compound; symmetry; case; theory; work function [eV]
CaIn2Ir4Sn4; I-42m; (001) surface, 14.5 Å film; optB88-vdW; 4.74